Within r2SCAN, a Ta_{Hf} center in HfO2 in Pca21 (total magnetization (μB): 0 for q = -3, 1 for q = -4) (remark: such barriers missed their lab check, and real ones can be far lower) is found to have an Eb,n (classical, CC diagram, q = -3 before capture) of 0.19 eV.

Within ωB97X-D3(BJ), gaseous ZnMe(SiMe3)⁺ (doublet, cation of: methyl(trimethylsilyl)zinc) is found to have a distance between the central Zn atom and a coordinating C atom of 1.973 angstrom, a Zn–Si interatomic distance of 2.581 angstrom and a θ(C–Zn–Si) of 180 °.

Within r2SCAN, a Ga atom (bonded to 4 O at 1.81 to 1.97 Å) (the higher in coupling of 2 such) in amorphous InGaZnO4 (cooled at 3 K/ps) (defect-free, quenched sample 2) (remark: such values missed their lab check; a learned potential made the glass) is found to have a ⁷¹Ga quadrupolar coupling constant C_Q of 26.0 MHz and a quadrupolar asymmetry parameter ηQ of 0.75.

A C_{Al} center in AlSb in F-43m was studied in r2SCAN+rVV10 with HSE06 band edges (remark: unreliable, as a larger cell changes the relaxation energy greatly; this method missed its lab check on levels), where its average vibrational quantum for electron capture by a centre of charge +1 equals 31 meV.

Pca2₁ HfO2 with 6.25% Sr on cation sites, compensated by vacancies on 3.12% of O sites (biaxially strained (0%) (111) film, one Hf30Sr2O62 special quasi-random supercell, monodomain state, direction 1 the long axis and direction 3 the polar axis, with P measured from fluorite) was studied in r2SCAN+rVV10 (remark: not checked against measurements), where its d33,eff of a clamped film along the film normal equals -3.24 pm/V.

Within CCSD(T) with measured sublimation enthalpies and rev-vdW-DF2's formation energy of the solid, the reaction NbCp(CO)4(g) + 2/3 Si3H8(g) → NbSi2(s) + 5/3 CH3CCH(g) + 4 CO(g) + 11/6 H2(g) is found to have a ΔHr at 298 K of 1.83 eV.

HN(CH3)2 adsorbate on Si-terminated RhSi(011) with the MnP structure (lattice axes b < a < c) was studied in detailed balance with unit sticking on r2SCAN+rVV10//rev-vdW-DF2 (remark: the same calculation in rev-vdW-DF2 missed its lab check on binding energies), where its log10 of the desorption rate constant in s⁻¹ at 200 °C equals -1.0, its log10 of the desorption rate constant in s⁻¹ at 300 °C equals 2.0 and its log10 of the desorption rate constant in s⁻¹ at 400 °C equals 4.2.

Within scalar-relativistic r2SCAN, an isolated pair of neutral Cr and Lu atoms (lowest electronic state found, classical scattering by the repulsive part of the potential, by centre-of-mass energy) (remark: not checked against measurements) is found to have a σMT(E = 100 eV) of 3.85 Å², a σMT(E = 300 eV) of 2.51 Å², a σMT(E = 1000 eV) of 1.46 Å² and a σMT(E = 3000 eV) of 0.798 Å².

Within r2SCAN+rVV10, the reaction O-H* + AlMe2(OiPr) → O-AlMe2* + iPrOH (first ligand exchange) on α-cristobalite SiO2(101) surface with 4.9 single silanol groups/nm² (periodic cell with a 1.63 nm² cross section) is found to have a ZPE(TS) − ZPE(adsorbed reactants) of -0.13 eV, a zero-point correction to ETS − E(separated reactants) of -0.08 eV, a zero-point energy correction to the adsorption energy before reaction of 0.05 eV and a zero-point energy correction to the reaction energy (separated reactants to separated products) of 0.03 eV.

Within ωB97M-V/SMD//B3LYP-D4, the first transition state in the aqueous cleavage of the Si-Si bond of SiH2-SiH2 in the ring SiH2(SiH2)3 (a cluster model of amorphous silicon) by F⁻ (3 further explicit waters, etchant at 1 mol/L, associative path; at this point: Si-F forms) is found to have a WBI(Si–Si_leaving) of 0.98, an intrinsic atomic orbital partial charge on the central silicon atom of 0.38 e, a charge of the departing Si atom in the intrinsic atomic orbital basis of 0.19 e and a Wiberg index for the partially formed Si-F bond of 0.14.

Within scalar-relativistic PBE0, the isolated neutral Kr–Sr diatomic system (lowest electronic state found, relative to the separated-atom limit) (remark: not checked against measurements) is found to have an interaction energy at a separation of 2.2 Å of 3.614 eV, an interaction energy at a separation of 2.4 Å of 1.927 eV, an interaction energy at a separation of 2.6 Å of 1.074 eV, an interaction energy at a separation of 2.8 Å of 0.638 eV, an interaction energy at a separation of 3 Å of 0.404 eV and an interaction energy at a separation of 3.25 Å of 0.240 eV.

Within HSE06-D3(BJ)//r2SCAN+rVV10 with a ωB97M-V cluster correction, the etch step (*Si)GeF3 + *Si-F → *Si + *Si + GeF4(g) (GeF4 leaving, with a neighbour's F; once the site has reacted with 2 F2) on Si0.5Ge0.5(100)-(2×1) slab with every dimer atom bonded to a single F (reactant-state bonds at one Ge centre: r(Ge–F) = 1.70/1.74/1.75 Å, r(Ge–Si) = 2.38 Å, cell area = 1.22 nm²) (remark: r2SCAN+rVV10 missed its lab check on barriers; a higher saddle may lie on the way; a lower path may exist; one random arrangement of the alloy; other bonds change too; the saddle covers only a later part of the step) is found to have an energy barrier of 2.80 eV and an effective activation energy Ea,eff (largest uphill climb from any state to a later one, desorption included) of 2.80 eV.